First-principles data

According to r2SCAN meta-GGA, the orthorhombic chromium manganese boride CrMnB3 (111) surface [Cmcm] has a surface energy per unit area of 2.4 J m⁻². At the r2SCAN meta-GGA level, the orthorhombic hafnium zirconium nitride Hf2ZrN4 (301) surface [Pnma] (remark: may be polar) shows a surface energy per unit area of 1.9 J m⁻². According to r2SCAN meta-GGA, the monoclinic vanadium carbide V5C2 (201) surface [C2/m] has a surface energy per unit area of 3.0 J m⁻². According to r2SCAN meta-GGA, the trigonal platinum selenide PtSe2 (0001) surface [P-3m1] has a surface energy per unit area of 0.0 J m⁻². At the r2SCAN meta-GGA level, the orthorhombic nickel rhodium silicide Ni3RhSi4 (211) surface [Pmn21] (non-spin-polarized) shows a surface energy per unit area of 1.9 J m⁻². At the r²SCAN+U level, the orthorhombic beryllium rhodium oxide BeRh2O4 (111) surface [Pnma] (remark: may be polar) shows a surface energy per unit area of 2.0 J m⁻². According to r2SCAN meta-GGA, the (103) surface of Zr4AlGe [I422] has a surface energy per unit area of 2.1 J m⁻². At the r2SCAN meta-GGA level, the tetragonal WB (105) surface shows a surface energy per unit area of 2.9 J m⁻². At the r2SCAN meta-GGA level, the monoclinic yttrium tantalum nitride YTa3N6 (001) surface [P21/m] (remark: may be polar) shows a surface energy per unit area of 1.4 J m⁻². At the r2SCAN meta-GGA level, the tetragonal intermetallic LiMn2Ni9 (113) surface [P4/mmm] shows a surface energy per unit area of 2.0 J m⁻². According to r²SCAN+rVV10, the monoclinic Cu2ZnGeTe2S2 (001) surface [C2] has a surface energy per unit area of 0.5 J m⁻². According to r2SCAN meta-GGA, the tetragonal lanthanum palladium zinc silicide LaPdZnSi2 (112) surface [I-4m2] has a surface energy per unit area of 1.3 J m⁻².